Relaxed structures from a DFT study of the reaction O-H* + O-SiMe2Cl* → (O)2SiMe2* + HCl (later ligand exchange; following O-H* + SiMe2Cl2 → O-SiMe2Cl* + HCl; the grafted Si is bonded to one O of the surface) on amorphous SiO2 with 4.1 OH per nm²

They can include metastable forms and reference structures, such as a clean host or a free molecule. Learned potentials proposed many of the starting structures, and made any amorphous part.

A slab (C2ClH17O60Si30), relaxed in r2SCAN+rVV10 with the first 34 atoms held:
110
Lattice="12.0481 0 0 -0.1842 12.0409 0 0 0 25" pbc="T T F"
H 6.495 8.504 6
H 1.397 2.37 6.221
H 5.891 4.253 6.189
H 11.44 11.547 6.235
O 0.269 11.591 6.618
O 0.771 2.226 6.933
O 8.161 3.645 7.092
H 10.633 4.226 7.212
Si 6.606 3.958 7.436
Si 6.571 8.685 7.449
Si 0.771 0.764 7.654
O 7.192 10.182 7.744
H 2.94 4.14 7.884
Si 9.444 3.98 8.027
O 5.941 2.668 8.148
O 7.549 7.546 8.092
O 5.076 8.57 8.086
O 2.237 0.405 8.21
O 6.488 5.182 8.481
O 9.145 0.083 8.704
O 11.695 0.874 8.784
O 9.067 5.368 8.81
O 3.884 10.753 8.875
O 9.703 2.679 8.951
Si 7.654 6.183 8.968
Si 7.948 10.878 9.001
Si 3.326 0.06 9.347
Si 10.2 1.178 9.301
Si 4.285 9.267 9.312
O 8.806 9.659 9.647
O 2.968 8.441 9.835
O 6.863 11.426 10.101
O 5.329 9.28 10.562
O 2.308 11.819 10.685
Si 3.013 4.292 9.331
O 3.005 5.888 9.463
O 4.472 1.164 9.661
Si 5.368 2.514 9.67
O 4.383 3.745 9.989
O 1.804 3.59 10.158
O 7.32 6.419 10.536
Si 2.852 7.021 10.572
O 6.532 2.623 10.809
O 10.347 1.088 10.903
Si 9.202 9.469 11.211
O 1.408 6.796 11.281
O 10.694 9.983 11.479
O 11.728 3.263 11.567
O 4.137 7.026 11.575
Si 1.295 3.307 11.672
O 9.001 7.957 11.714
Si 7.109 11.485 11.705
O 9.046 3.17 11.791
Si 10.451 2.345 11.93
Si 4.96 8.401 11.909
O 7.957 0.858 12.045
Si 7.607 2.432 12.015
Si 7.654 7.083 11.965
Si 2.014 0.281 12.143
O 8.188 10.361 12.099
O 1.954 1.916 12.225
O 0.336 11.785 12.367
O 6.407 7.999 12.49
O 1.683 4.577 12.643
Si 1.171 6.126 12.742
O 5.867 11.303 12.724
O 3.959 9.253 12.843
Si 11.432 10.567 12.792
O 7.935 6.048 13.169
O 11.702 6.162 13.334
O 0.249 9.313 13.335
O 2.769 11.623 13.269
O 10.726 1.801 13.419
O 7.122 2.761 13.523
O 1.96 7.162 13.73
O 10.354 11.198 13.846
Si 3.374 10.276 13.955
Si 1.177 8.463 14.36
Si 5.96 11.266 14.376
Si 10.297 0.653 14.482
H 8.028 10.406 14.512
Si 8.235 6.46 14.725
O 8.749 0.956 14.822
Si 11.201 6.625 14.828
O 9.701 7.182 14.751
O 6.228 0.719 14.94
Si 7.377 1.851 14.875
O 2.288 9.498 14.883
O 7.142 10.254 14.86
O 4.581 10.662 14.936
H 0.727 2.834 15.069
H 7.037 8.341 15.14
H 2.039 3.977 15.399
O 7.112 7.401 15.367
O 0.143 7.786 15.417
O 8.338 5.102 15.621
O 11.232 0.687 15.792
O 11.226 5.347 15.82
C 1.255 3.37 15.86
H 9.217 4.928 15.985
H 7.511 3.693 16.076
O 7.276 2.752 16.186
H 11.057 1.358 16.463
H 1.739 2.631 16.501
Si 0.105 4.435 16.826
H 1.599 6.188 17.635
Cl 10.728 3.229 17.759
C 0.901 5.491 18.106
H 0.158 6.074 18.652
H 1.457 4.884 18.822

A slab (C2ClH17O60Si30), relaxed in r2SCAN+rVV10 with the first 34 atoms held:
110
Lattice="12.0481 0 0 -0.1842 12.0409 0 0 0 25" pbc="T T F"
H 6.495 8.504 6
H 1.397 2.37 6.221
H 5.891 4.253 6.189
H 11.44 11.547 6.235
O 0.269 11.591 6.618
O 0.771 2.226 6.933
O 8.161 3.645 7.092
H 10.633 4.226 7.212
Si 6.606 3.958 7.436
Si 6.571 8.685 7.449
Si 0.771 0.764 7.654
O 7.192 10.182 7.744
H 2.94 4.14 7.884
Si 9.444 3.98 8.027
O 5.941 2.668 8.148
O 7.549 7.546 8.092
O 5.076 8.57 8.086
O 2.237 0.405 8.21
O 6.488 5.182 8.481
O 9.145 0.083 8.704
O 11.695 0.874 8.784
O 9.067 5.368 8.81
O 3.884 10.753 8.875
O 9.703 2.679 8.951
Si 7.654 6.183 8.968
Si 7.948 10.878 9.001
Si 3.326 0.06 9.347
Si 10.2 1.178 9.301
Si 4.285 9.267 9.312
O 8.806 9.659 9.647
O 2.968 8.441 9.835
O 6.863 11.426 10.101
O 5.329 9.28 10.562
O 2.308 11.819 10.685
Si 3.012 4.293 9.33
O 3.008 5.889 9.462
O 4.472 1.165 9.662
Si 5.365 2.517 9.668
O 4.381 3.747 9.988
O 1.804 3.588 10.155
O 7.333 6.407 10.545
Si 2.848 7.021 10.571
O 6.532 2.639 10.804
O 10.354 1.088 10.901
Si 9.195 9.472 11.216
O 1.403 6.796 11.274
O 10.69 9.979 11.478
O 11.734 3.26 11.565
O 4.129 7.03 11.579
Si 1.3 3.307 11.671
O 8.998 7.961 11.727
Si 7.11 11.496 11.705
O 9.058 3.183 11.769
Si 10.456 2.347 11.924
Si 4.957 8.403 11.909
O 7.969 0.871 12.012
Si 7.62 2.444 11.994
Si 7.653 7.082 11.973
Si 2.009 0.282 12.139
O 8.18 10.367 12.101
O 1.959 1.917 12.225
O 0.329 11.79 12.347
O 6.403 8 12.48
O 1.684 4.577 12.639
Si 1.16 6.123 12.734
O 5.865 11.355 12.732
Si 11.448 10.557 12.78
O 3.973 9.263 12.852
O 7.917 6.077 13.213
O 11.687 6.168 13.309
O 0.28 9.31 13.31
O 2.749 11.617 13.272
O 10.714 1.802 13.416
O 7.16 2.77 13.512
O 1.956 7.146 13.729
O 10.392 11.18 13.857
Si 3.365 10.275 13.96
Si 1.171 8.447 14.357
Si 5.931 11.338 14.384
Si 10.307 0.637 14.466
O 8.728 0.849 14.744
H 8.033 10.655 14.691
Si 7.428 1.845 14.848
Si 8.162 6.572 14.754
Si 11.221 6.556 14.841
O 9.705 7.063 14.833
O 2.291 9.478 14.887
O 7.136 10.362 14.891
O 4.565 10.704 14.936
O 6.204 0.793 14.955
H 0.869 2.675 15.147
H 7.16 8.636 15.079
H 2.136 3.9 15.29
O 7.16 7.688 15.307
O 0.122 7.777 15.398
O 11.2 0.706 15.8
O 7.921 5.314 15.774
O 11.389 5.265 15.777
C 1.416 3.302 15.854
H 7.727 3.697 15.988
O 7.516 2.756 16.151
H 11.054 1.414 16.442
H 1.974 2.645 16.523
H 7.521 5.615 16.597
Si 0.276 4.4 16.799
H 1.781 6.201 17.473
Cl 10.978 3.206 17.851
C 1.114 5.517 18.004
H 0.388 6.116 18.556
H 1.708 4.948 18.721

A slab (C2ClH17O60Si30), relaxed in r2SCAN+rVV10 with the first 34 atoms held:
110
Lattice="12.0481 0 0 -0.1842 12.0409 0 0 0 25" pbc="T T F"
H 6.495 8.504 6
H 1.397 2.37 6.221
H 5.891 4.253 6.189
H 11.44 11.547 6.235
O 0.269 11.591 6.618
O 0.771 2.226 6.933
O 8.161 3.645 7.092
H 10.633 4.226 7.212
Si 6.606 3.958 7.436
Si 6.571 8.685 7.449
Si 0.771 0.764 7.654
O 7.192 10.182 7.744
H 2.94 4.14 7.884
Si 9.444 3.98 8.027
O 5.941 2.668 8.148
O 7.549 7.546 8.092
O 5.076 8.57 8.086
O 2.237 0.405 8.21
O 6.488 5.182 8.481
O 9.145 0.083 8.704
O 11.695 0.874 8.784
O 9.067 5.368 8.81
O 3.884 10.753 8.875
O 9.703 2.679 8.951
Si 7.654 6.183 8.968
Si 7.948 10.878 9.001
Si 3.326 0.06 9.347
Si 10.2 1.178 9.301
Si 4.285 9.267 9.312
O 8.806 9.659 9.647
O 2.968 8.441 9.835
O 6.863 11.426 10.101
O 5.329 9.28 10.562
O 2.308 11.819 10.685
Si 3.005 4.285 9.332
O 2.99 5.881 9.46
O 4.476 1.164 9.664
Si 5.369 2.518 9.68
O 4.381 3.747 9.988
O 1.8 3.567 10.155
O 7.309 6.45 10.521
Si 2.852 7.017 10.57
O 10.315 1.07 10.904
O 6.507 2.637 10.864
Si 9.225 9.482 11.203
O 1.412 6.795 11.283
O 10.722 9.984 11.451
O 11.725 3.218 11.571
O 4.15 7.013 11.557
Si 1.293 3.283 11.671
O 9.015 7.975 11.71
Si 7.099 11.46 11.707
O 9.036 3.148 11.816
Si 10.442 2.314 11.944
Si 7.657 7.117 11.941
Si 4.956 8.396 11.905
O 7.893 0.847 12.094
Si 7.595 2.424 12.061
O 8.223 10.382 12.096
Si 2.023 0.268 12.151
O 1.967 1.903 12.233
O 0.344 11.776 12.369
O 6.409 8.017 12.487
O 1.671 4.559 12.631
Si 1.151 6.106 12.732
O 5.86 11.211 12.714
O 3.925 9.22 12.832
Si 11.462 10.535 12.777
O 7.954 6.053 13.099
O 11.672 6.15 13.292
O 0.275 9.272 13.294
O 2.768 11.595 13.278
O 10.703 1.755 13.427
O 7.204 2.745 13.626
O 1.943 7.112 13.747
O 10.393 11.137 13.852
Si 3.348 10.231 13.958
Si 1.149 8.415 14.361
Si 5.952 11.178 14.365
Si 10.334 0.587 14.49
H 8.033 10.382 14.547
H 7.707 4.267 14.62
Si 8.19 6.336 14.697
O 8.773 0.82 14.835
Si 11.233 6.487 14.847
O 6.227 0.645 14.898
Si 7.419 1.72 14.931
O 9.692 6.912 14.9
O 2.261 9.456 14.887
O 7.143 10.188 14.866
O 4.571 10.593 14.933
H 0.991 2.58 15.152
H 2.24 3.83 15.239
H 7.135 8.289 15.213
O 8.034 4.85 15.327
O 7.129 7.332 15.366
O 0.086 7.751 15.391
O 11.511 5.188 15.743
O 11.285 0.644 15.782
C 1.542 3.234 15.832
O 7.325 2.518 16.309
H 11.176 1.348 16.436
H 7.644 3.431 16.366
H 2.124 2.604 16.507
Si 0.402 4.337 16.772
H 1.904 6.145 17.423
Cl 11.113 3.139 17.834
C 1.238 5.467 17.963
H 0.514 6.071 18.511
H 1.837 4.908 18.684

A slab (C2ClH17O60Si30), relaxed in r2SCAN+rVV10 with the first 34 atoms held:
110
Lattice="12.0481 0 0 -0.1842 12.0409 0 0 0 25" pbc="T T F"
H 6.495 8.504 6
H 1.397 2.37 6.221
H 5.891 4.253 6.189
H 11.44 11.547 6.236
O 0.269 11.59 6.618
O 0.771 2.226 6.933
O 8.161 3.645 7.092
H 10.634 4.226 7.212
Si 6.606 3.958 7.436
Si 6.571 8.685 7.449
Si 0.771 0.764 7.654
O 7.192 10.182 7.744
H 2.94 4.14 7.884
Si 9.444 3.98 8.027
O 5.941 2.668 8.148
O 7.549 7.546 8.092
O 5.076 8.57 8.086
O 2.237 0.405 8.21
O 6.488 5.182 8.481
O 9.145 0.083 8.704
O 11.695 0.874 8.784
O 9.067 5.368 8.81
O 3.884 10.753 8.875
O 9.703 2.679 8.951
Si 7.654 6.183 8.968
Si 7.948 10.878 9
Si 3.326 0.06 9.346
Si 10.2 1.178 9.301
Si 4.285 9.267 9.312
O 8.806 9.659 9.647
O 2.968 8.441 9.835
O 6.863 11.426 10.101
O 5.329 9.28 10.562
O 2.308 11.819 10.685
Si 3.013 4.292 9.331
O 3.007 5.888 9.462
O 4.472 1.164 9.661
Si 5.367 2.514 9.671
O 4.383 3.745 9.989
O 1.804 3.59 10.158
O 7.32 6.419 10.536
Si 2.853 7.02 10.571
O 6.531 2.622 10.81
O 10.347 1.089 10.903
Si 9.202 9.469 11.211
O 1.408 6.795 11.278
O 10.693 9.984 11.48
O 11.728 3.264 11.564
O 4.137 7.026 11.575
Si 1.295 3.307 11.672
O 9.002 7.957 11.715
Si 7.109 11.484 11.705
O 9.045 3.17 11.788
Si 10.451 2.346 11.929
Si 4.96 8.401 11.91
O 7.957 0.857 12.046
Si 7.607 2.432 12.016
Si 7.654 7.083 11.965
Si 2.013 0.281 12.143
O 8.187 10.36 12.099
O 1.954 1.917 12.225
O 0.336 11.785 12.368
O 6.407 7.998 12.491
O 1.682 4.577 12.643
Si 1.17 6.127 12.74
O 5.866 11.303 12.724
O 3.959 9.253 12.843
Si 11.431 10.569 12.793
O 7.937 6.047 13.168
O 11.701 6.163 13.331
O 0.247 9.314 13.338
O 2.769 11.623 13.269
O 10.725 1.804 13.418
O 7.124 2.761 13.524
O 1.959 7.162 13.728
O 10.353 11.201 13.846
Si 3.374 10.276 13.954
Si 1.176 8.463 14.36
Si 5.96 11.265 14.376
Si 10.299 0.657 14.482
H 8.029 10.408 14.516
Si 8.237 6.455 14.725
O 8.752 0.959 14.826
Si 11.202 6.623 14.827
O 9.702 7.178 14.753
O 6.229 0.719 14.939
Si 7.377 1.852 14.876
O 2.288 9.498 14.883
O 7.141 10.253 14.86
O 4.581 10.664 14.936
H 0.777 2.82 15.114
H 7.033 8.332 15.141
H 2.046 4.023 15.392
O 7.113 7.393 15.37
O 0.144 7.783 15.417
O 8.343 5.096 15.618
O 11.239 0.692 15.789
O 11.229 5.341 15.814
C 1.292 3.4 15.882
H 9.224 4.92 15.975
H 7.511 3.692 16.079
O 7.271 2.753 16.188
H 11.072 1.366 16.459
H 1.813 2.7 16.539
Si 0.118 4.451 16.833
H 1.586 6.226 17.64
Cl 10.756 3.228 17.768
C 0.888 5.53 18.11
H 0.132 6.113 18.638
H 1.438 4.937 18.842

A slab (C2H16O60Si30), relaxed in r2SCAN+rVV10 with the first 34 atoms held:
108
Lattice="12.0481 0 0 -0.1842 12.0409 0 0 0 25" pbc="T T F"
H 6.495 8.504 6
H 1.397 2.37 6.221
H 5.891 4.253 6.189
H 11.44 11.547 6.236
O 0.269 11.59 6.618
O 0.771 2.226 6.933
O 8.161 3.645 7.092
H 10.634 4.226 7.212
Si 6.606 3.958 7.436
Si 6.571 8.685 7.449
Si 0.771 0.764 7.654
O 7.192 10.182 7.744
H 2.94 4.14 7.884
Si 9.444 3.98 8.027
O 5.941 2.668 8.148
O 7.549 7.546 8.092
O 5.076 8.57 8.086
O 2.237 0.405 8.21
O 6.488 5.182 8.481
O 9.145 0.083 8.704
O 11.695 0.874 8.784
O 9.067 5.368 8.81
O 3.884 10.753 8.875
O 9.703 2.679 8.951
Si 7.654 6.183 8.968
Si 7.948 10.878 9
Si 3.326 0.06 9.346
Si 10.2 1.178 9.301
Si 4.285 9.267 9.312
O 8.806 9.659 9.647
O 2.968 8.441 9.835
O 6.863 11.426 10.101
O 5.329 9.28 10.562
O 2.308 11.819 10.685
Si 3.016 4.299 9.332
O 3.007 5.895 9.47
O 4.47 1.165 9.661
Si 5.365 2.515 9.666
O 4.387 3.75 9.988
O 1.81 3.599 10.161
O 7.325 6.407 10.541
Si 2.845 7.024 10.582
O 6.541 2.616 10.79
O 10.356 1.095 10.901
Si 9.194 9.467 11.214
O 1.407 6.792 11.301
O 10.68 9.997 11.489
O 11.737 3.28 11.554
O 4.131 7.035 11.585
Si 1.304 3.323 11.678
O 8.997 7.954 11.712
Si 7.112 11.495 11.702
O 9.054 3.181 11.766
Si 10.463 2.362 11.915
Si 4.963 8.404 11.913
O 7.975 0.863 12.04
Si 7.62 2.438 11.989
Si 7.655 7.072 11.971
Si 2.014 0.295 12.137
O 8.178 10.359 12.104
O 1.96 1.926 12.219
O 0.332 11.806 12.368
O 6.409 7.993 12.491
O 1.696 4.581 12.656
O 5.868 11.335 12.723
Si 1.184 6.13 12.775
Si 11.43 10.586 12.791
O 3.979 9.27 12.853
O 7.935 6.049 13.192
O 0.263 9.343 13.329
O 2.769 11.64 13.267
O 10.734 1.819 13.402
O 11.728 6.15 13.395
O 7.124 2.783 13.487
O 1.974 7.194 13.732
O 10.365 11.225 13.865
Si 3.385 10.298 13.953
Si 1.186 8.487 14.359
H 8.014 10.387 14.429
Si 5.966 11.299 14.373
Si 10.3 0.696 14.477
Si 8.268 6.518 14.726
O 9.703 7.309 14.663
O 8.767 1.031 14.843
O 6.247 0.751 14.94
Si 7.376 1.899 14.851
Si 11.184 6.683 14.853
O 2.291 9.535 14.884
O 7.151 10.287 14.85
O 4.585 10.703 14.937
H 7.04 8.376 15.152
O 7.134 7.439 15.385
O 0.143 7.843 15.418
O 8.496 5.222 15.696
O 11.162 0.843 15.836
O 11.095 5.481 15.923
H 11.939 0.299 15.967
H 7.502 3.779 15.983
O 7.221 2.858 16.119
Si 9.745 5.154 16.824
H 10.088 2.707 16.856
C 9.891 3.493 17.582
H 9.41 7.48 17.599
H 8.99 3.227 18.136
C 9.477 6.496 18.068
H 10.731 3.511 18.282
H 8.548 6.331 18.617
H 10.296 6.52 18.789

A slab (C2H16O60Si30), relaxed in r2SCAN+rVV10 with the first 34 atoms held:
108
Lattice="12.0481 0 0 -0.1842 12.0409 0 0 0 25" pbc="T T F"
H 6.495 8.504 6
H 1.397 2.37 6.221
H 5.891 4.253 6.189
H 11.44 11.547 6.236
O 0.269 11.59 6.618
O 0.771 2.226 6.933
O 8.161 3.645 7.092
H 10.634 4.226 7.212
Si 6.606 3.958 7.436
Si 6.571 8.685 7.449
Si 0.771 0.764 7.654
O 7.192 10.182 7.744
H 2.94 4.14 7.884
Si 9.444 3.98 8.027
O 5.941 2.668 8.148
O 7.549 7.546 8.092
O 5.076 8.57 8.086
O 2.237 0.405 8.21
O 6.488 5.182 8.481
O 9.145 0.083 8.704
O 11.695 0.874 8.784
O 9.067 5.368 8.81
O 3.884 10.753 8.875
O 9.703 2.679 8.951
Si 7.654 6.183 8.968
Si 7.948 10.878 9
Si 3.326 0.06 9.346
Si 10.2 1.178 9.301
Si 4.285 9.267 9.312
O 8.806 9.659 9.647
O 2.968 8.441 9.835
O 6.863 11.426 10.101
O 5.329 9.28 10.562
O 2.308 11.819 10.685
Si 3.019 4.3 9.331
O 3.014 5.896 9.465
O 4.47 1.165 9.659
Si 5.364 2.514 9.666
O 4.389 3.749 9.988
O 1.813 3.601 10.16
O 7.323 6.405 10.541
Si 2.847 7.023 10.579
O 6.538 2.61 10.794
O 10.355 1.097 10.902
Si 9.196 9.465 11.214
O 1.406 6.788 11.291
O 11.735 3.286 11.543
O 10.683 9.99 11.494
O 4.13 7.035 11.585
Si 1.303 3.322 11.674
O 8.997 7.951 11.71
Si 7.113 11.492 11.702
O 9.05 3.185 11.752
Si 10.46 2.372 11.906
Si 4.961 8.405 11.914
O 7.976 0.86 12.048
Si 7.622 2.435 11.988
Si 7.654 7.073 11.97
Si 2.009 0.29 12.139
O 8.176 10.353 12.1
O 1.953 1.924 12.216
O 0.327 11.801 12.367
O 6.407 7.992 12.491
O 1.692 4.581 12.654
O 5.868 11.332 12.721
Si 1.181 6.13 12.765
Si 11.421 10.588 12.8
O 3.98 9.27 12.854
O 7.932 6.051 13.194
O 2.768 11.634 13.264
O 10.724 1.845 13.401
O 11.72 6.148 13.378
O 0.245 9.345 13.353
O 7.138 2.784 13.491
O 1.965 7.196 13.723
O 10.331 11.236 13.842
Si 3.381 10.295 13.957
Si 1.181 8.486 14.368
Si 5.968 11.292 14.37
Si 10.319 0.7 14.467
H 8.03 10.406 14.463
Si 8.264 6.525 14.725
O 9.704 7.303 14.67
Si 11.185 6.672 14.839
O 6.262 0.744 14.936
O 8.79 1.049 14.873
Si 7.385 1.897 14.852
O 2.298 9.521 14.887
O 7.154 10.283 14.85
O 4.587 10.702 14.936
H 7.041 8.386 15.15
O 7.136 7.449 15.387
O 0.147 7.816 15.423
O 11.314 0.711 15.739
O 8.481 5.227 15.699
O 11.091 5.448 15.892
H 7.462 3.785 15.976
O 7.213 2.857 16.121
H 11.388 1.503 16.275
H 9.778 2.67 16.733
Si 9.745 5.132 16.798
C 9.89 3.436 17.499
H 9.481 7.432 17.649
H 10.865 3.337 17.984
C 9.519 6.433 18.089
H 9.117 3.242 18.244
H 8.586 6.278 18.635
H 10.341 6.414 18.808

A slab (C2H16O60Si30), relaxed in r2SCAN+rVV10 with the first 34 atoms held:
108
Lattice="12.0481 0 0 -0.1842 12.0409 0 0 0 25" pbc="T T F"
H 6.495 8.504 6
H 1.397 2.37 6.221
H 5.891 4.253 6.189
H 11.44 11.547 6.236
O 0.269 11.59 6.618
O 0.771 2.226 6.933
O 8.161 3.645 7.092
H 10.634 4.226 7.212
Si 6.606 3.958 7.436
Si 6.571 8.685 7.449
Si 0.771 0.764 7.654
O 7.192 10.182 7.744
H 2.94 4.14 7.884
Si 9.444 3.98 8.027
O 5.941 2.668 8.148
O 7.549 7.546 8.092
O 5.076 8.57 8.086
O 2.237 0.405 8.21
O 6.488 5.182 8.481
O 9.145 0.083 8.704
O 11.695 0.874 8.784
O 9.067 5.368 8.81
O 3.884 10.753 8.875
O 9.703 2.679 8.951
Si 7.654 6.183 8.968
Si 7.948 10.878 9
Si 3.326 0.06 9.346
Si 10.2 1.178 9.301
Si 4.285 9.267 9.312
O 8.806 9.659 9.647
O 2.968 8.441 9.835
O 6.863 11.426 10.101
O 5.329 9.28 10.562
O 2.308 11.819 10.685
Si 3.019 4.3 9.331
O 3.014 5.895 9.465
O 4.47 1.165 9.659
Si 5.365 2.514 9.666
O 4.389 3.749 9.988
O 1.813 3.601 10.16
O 7.323 6.405 10.542
Si 2.847 7.023 10.579
O 6.538 2.611 10.794
O 10.354 1.097 10.902
Si 9.197 9.465 11.214
O 1.406 6.789 11.29
O 11.735 3.285 11.544
O 10.683 9.99 11.493
O 4.131 7.034 11.584
Si 1.303 3.322 11.675
O 8.997 7.951 11.711
Si 7.113 11.492 11.702
O 9.05 3.185 11.756
Si 10.461 2.37 11.908
Si 4.961 8.405 11.913
O 7.975 0.86 12.048
Si 7.621 2.435 11.989
Si 7.653 7.073 11.97
Si 2.009 0.29 12.14
O 8.176 10.354 12.101
O 1.953 1.924 12.217
O 0.328 11.801 12.366
O 6.407 7.992 12.49
O 1.692 4.581 12.654
O 5.868 11.331 12.72
Si 1.18 6.131 12.764
Si 11.422 10.588 12.799
O 3.979 9.269 12.854
O 7.931 6.051 13.195
O 2.769 11.635 13.264
O 10.725 1.842 13.401
O 11.719 6.151 13.376
O 0.246 9.344 13.351
O 7.134 2.784 13.491
O 1.965 7.196 13.723
O 10.331 11.235 13.84
Si 3.381 10.295 13.957
Si 1.181 8.486 14.366
H 8.023 10.389 14.435
Si 5.968 11.29 14.369
Si 10.316 0.698 14.467
Si 8.263 6.525 14.727
O 9.702 7.304 14.669
Si 11.184 6.674 14.837
O 7.156 10.281 14.846
O 6.261 0.742 14.935
O 8.788 1.051 14.872
Si 7.381 1.896 14.851
O 2.297 9.521 14.886
O 4.588 10.7 14.936
H 7.039 8.386 15.152
O 7.134 7.449 15.388
O 0.146 7.817 15.421
O 11.308 0.708 15.742
O 8.481 5.227 15.7
O 11.091 5.447 15.887
H 7.454 3.783 15.977
O 7.208 2.854 16.121
H 11.36 1.491 16.293
H 9.767 2.669 16.711
Si 9.748 5.127 16.794
C 9.897 3.426 17.483
H 9.477 7.421 17.66
H 10.88 3.319 17.948
C 9.527 6.42 18.095
H 9.137 3.228 18.24
H 8.603 6.256 18.653
H 10.359 6.402 18.802
